the (101) tetragonal RuTa2 surface (P4/mmm) (12.1 Å film) was studied in r²SCAN, where its density of states within about 0.2 eV of the Fermi level equals 0.848 states/eV per atom. Within HSE06, a (100) film of BaGa2Pt2 (about 9 Å thick, with Al for the outermost Ga) is found to have a work function of 3.40 eV. Within HSE06, the (11-20) rhombohedral C2Ta2V surface (R-3m) (9.2 Å film) is found to have a work function of 3.37 eV. the (110) tetragonal Al2SSi surface (I-42d) (15.7 Å film) was studied in r²SCAN, where its calculated smallest direct gap equals 0.939 eV. Within PBEsol, the (10-10) surface of ScRu3Sn2 (P-3m1) (7.8 Å film) is found to have a surface energy of 2.18 J/m². A sheet of trigonal H2S2Sr (P-3m1) (4 layers) was studied in BEEF-vdW, where its ionization potential equals 5.60 eV. Within MACE-MPA-0 (machine-learned potential), monoclinic CoFe5Ni5Pt (Cm) is found to have a shear modulus (Hill average) of 81.17 GPa, a Young's modulus (Hill average) of 213.0 GPa, a highest zone-centre vibration of the computed cell of 242.4 cm⁻¹, an energy of mixing from Fe5Pt2Ni5 and Fe5Co2Ni5 in the C2/m structure of -1.952 meV/atom, a Poisson's ratio (Hill average) of 0.312 and a longitudinal speed of sound in a polycrystal of 5.554 km/s. Within r²SCAN+D3(BJ), the (001) orthorhombic Ca6SnZn5 surface (Immm) (7.7 Å film) is found to have a density of states within about 0.2 eV of the Fermi level of 0.728 states/eV per atom. monoclinic BiSb11Te12 (Pm) (close pair) was studied in r²SCAN+D3(BJ), where its interaction energy of the pair (negative for attraction) equals 0.000 eV. trigonal NiO6SrTe (P312) was studied in r²SCAN, where its calculated widest gap near the Fermi level equals 1.631 eV and its calculated gap between filled and empty levels equals 1.631 eV. Within r²SCAN+SOC, the (001) tetragonal CsNbTe4Tl2 surface (I-42m) (9.0 Å film) (remark: doubtful: it includes the strain energy of another functional's geometry) is found to have a surface energy of 0.11 J/m². Within r²SCAN+rVV10, Li2AgAsS4 (I-42m) is found to have a hole mass (harmonic mean over directions) of 1.238 m_e.